Compound  Case  Method  Remark  Result
a Si dangling bond (backed by three O) near the interface of SiO2 on the polar faces of 4H-SiC  4.6 Å into the amorphous SiO2 from interface 1, the Si face, (0001), of 4H-SiC against SiO2  r²SCAN  one site in one model; the same calculation in HSE06 missed its lab check  position of the +1/0 charge transition level relative to the valence-band maximum of 4H-SiC 1.50 eV
free pair of neutral carbon and chlorine atoms  lowest-energy electronic state found  scalar-relativistic r2SCAN  -  HOMO level at 1.4 Å separation -4.45 eV
elementary step Al(C2H5)Cl* → Al(C2H5)* + Cl* at the Al/Ir-terminated (110) surface of IrAl  -  rev-vdW-DF2  this method puts whole depositions too far uphill  energy change of the surface reaction, each species adsorbed on its own 0.13 eV
unsupported 8-cation-layer Hf0.5Zr0.5O2 (110) slab cleaved from the monoclinic P21/c phase  Hf and Zr occupying alternate planes, +1.5% equibiaxial strain, adsorbate-free  HSE06 on r2SCAN+rVV10 geometries  not checked against measurements; the k-mesh can miss a band edge  EA (bulk band edge, higher-vacuum-level surface) 1.38 eV; electron affinity (EA) based on the bulk conduction band edge, on the side where the vacuum level is lower 1.37 eV